DFT results

With PBEsol+SOC, we obtain for MgPd$_{3}$Pt$_{2}$ in P$\bar{3}$m1 (cell parameters taken from MgPd$_{3}$Ag$_{2}$) a D(E) averaged from about 0.2 eV below to about 0.2 eV above E$_{F}$ of 0.978 states/eV per atom.
With HSE06, we obtain for NiSi in P63/mmc a D(E) averaged from about 0.2 eV below to about 0.2 eV above E$_{F}$ of 0.330 states/eV per atom and an average Fermi velocity of 9.497 10⁵ m/s.
Calculations on HfCu$_{2}$ in P6/mmm (under biaxial strain of +1.5% in the (0001) plane) with PET-OMat-S (machine-learned potential) yield a volume per atom of 15.1 Å3/atom.
Calculations on Cs$_{4}$AuBr$_{2}$Cl in P2/m with PBEsol (remark: doubtful) yield a directionally averaged hole effective mass (harmonic mean) of 1.445 mₑ.
With r²SCAN, we obtain for MgCdZn$_{2}$TeSe$_{3}$ in Cm ([010]–[001] shear strain: +2.25%) (remark: without LO-TO splitting) a maximum zone-center phonon frequency (no LO-TO splitting) of 295 cm⁻¹.
Calculations on NaZnIrH$_{6}$ in F$\bar{4}$3m with RPA@r²SCAN yield a heat of formation of -0.13 eV per atom.
Calculations on TaNbV$_{2}$N$_{4}$ in Pmm2 with HSE06 yield a volume per atom of 9.6 Å3/atom.
With GLLB-SC, we obtain for NaBO$_{2}$ in Cmc2$_{1}$ a calculated electronic band gap of 8.77 eV.
With PBEsol, we obtain for BaO in P6$_{3}$/mmc a volume per atom of 24.1 Å3/atom.
Calculations on WAlO$_{4}$ in Cmmm (-4.5% [001] uniaxial strain, lateral dimensions fixed) with LDA yield a calculated electronic band gap of 0.00 eV.
With r²SCAN+rVV10, we obtain for GeAs2Te4 in R-3m (-1.2% uniaxial strain along [1-100]) a lattice constant c of 40.49 Å, a density of 6.298 g/cm³, an average nearest-neighbor distance of 2.860 Å, a shortest bond length from Te to its first coordination sphere of 2.813 Å, a longest Te–neighbour distance in the first coordination sphere of 2.995 Å and a mean ε$_{trans}$ of 0.392 %. As measured, unstrained GeAs2Te4 (trigonal, R-3m) has a = 4.083, c = 40.38 Å and a density of 6.26 g/cm³ (X-ray density).
Calculations on InGa$_{3}$P$_{4}$ in Pm (at a pressure of 3 GPa) with PET-OMat-S (machine-learned potential) (remark: without LO-TO splitting) yield a maximum zone-center phonon frequency (no LO-TO splitting) of 385 cm⁻¹.
Calculations on Ti$_{4}$SiO in P2/m with MACE-MPA-0 (machine-learned potential) yield a min. optical phonon freq. at Γ (imag. as negative) of 118.8 cm⁻¹.
Calculations on Ba8Sb3P in Amm2 with PET-MAD-S 1.6 (machine-learned potential) yield a volume per atom of 40.9 Å3/atom.
Calculations on Sc3TlIn2Te6 in C2/m with PBEsol yield a transverse wave speed c$_{T}$ in a polycrystalline solid of 1.961 km/s and a θ$_{D}$ from the mean sound velocity of 209.8 K.
Calculations on Hf2CrPd in Fm-3m with PBEsol yield a compression modulus of 168 GPa.
With HSE06, we obtain for Rb3O4F in I4/mmm (remark: without LO-TO splitting) a maximum zone-center phonon frequency (no LO-TO splitting) of 1277 cm⁻¹.
Calculations on La$_{3}$AuZn$_{2}$ in P4/mmm with PET-OMAD-S (machine-learned potential) (remark: doubtful: it relaxed to a cell whose proportions differ from the given one's by over 8%; without LO-TO splitting) yield a maximum zone-center phonon frequency (no LO-TO splitting) of 119 cm⁻¹.
Calculations on Na$_{2}$SbO$_{3}$F in I4mm with PBEsol yield a low-frequency dielectric constant of 33.7.
Calculations on Mo$_{3}$Rh in Immm with LDA yield a heat of formation of 0.09 eV per atom.
With HSE06, we obtain for PbZnSeTe in Cc (remark: doubtful: this method may have relaxed the cell to another structure than the given one) a volume per atom of 30.6 Å3/atom.
Calculations on NbAsP in C2/m with r²SCAN (remark: without LO-TO splitting) yield a maximum zone-center phonon frequency (no LO-TO splitting) of 374 cm⁻¹.
Calculations on rock-salt CaO in Fm-3m (+2% biaxial strain in the (110) plane, other dimensions held) with PET-OMat-S+D3(BJ) (machine-learned potential) yield a min. optical phonon freq. at Γ (imag. as negative) of 232.5 cm⁻¹.
Calculations on Mg3HgS4 in Cmmm with r²SCAN-L yield a volume per atom of 18.5 Å3/atom.
Calculations on AcLuTe$_{3}$ in Cmcm with PBEsol yield a min. optical phonon freq. at Γ (imag. as negative) of 42.54 cm⁻¹.
Calculations on MgCu$_{2}$HfTe$_{4}$ in I$\bar{4}$2m (under biaxial strain of -3% in the (001) plane) with PET-OMAD-S (machine-learned potential) yield a volume per atom of 28.6 Å3/atom.
With SevenNet-0 (machine-learned potential), we obtain for PbSi$_{5}$C$_{4}$Ge$_{2}$ in P3m1 (remark: doubtful: it relaxed to a cell whose proportions differ from the given one's by over 8%; without LO-TO splitting) a maximum zone-center phonon frequency (no LO-TO splitting) of 778 cm⁻¹.
With LDA, we obtain for C$_{2}$GeSi$_{7}$ in R3m (remark: doubtful: it includes the strain energy of another functional's geometry) a heat of formation of 0.31 eV per atom.
Calculations on RbAlSi in P$\bar{6}$m2 with WC yield a directionally averaged hole effective mass (harmonic mean) of 0.256 mₑ, a G$_{Hill}$ of 22.46 GPa, an E$_{VRH}$ of 54.99 GPa, an elastic tensor component C$_{11}$ of 102.7 GPa and an elastic tensor component C$_{12}$ of 32.93 GPa.
Calculations on MnNa3H6 in R-3 (biaxially strained by -3.6% in the (11-20) plane) with AM05 yield a maximum spin magnetic moment on a single atom of 2.110 μ_B.
With EAM (force field), we obtain for Ni$_{2}$AuCu in P4/mmm a volume per atom of 12.6 Å3/atom.
With r²SCAN, we obtain for LiCdCl$_{3}$ in Pm$\bar{3}$m a calculated electronic band gap of 2.58 eV.